{"formula": "D019 Ni3In(10-10)", "case": "9.1-Å-thick slab", "xc": "r2SCAN", "remark": "doubtful: it includes the strain energy of another functional's geometry", "surface energy [J/m²]": 1.38}
{"formula": "hexagonal Hf6GaSb2(10-10)", "sg": "P-62m", "case": "6.5-Å-thick slab", "xc": "r²SCAN+D3(BJ)-ATM", "surface energy [J/m²]": 1.90}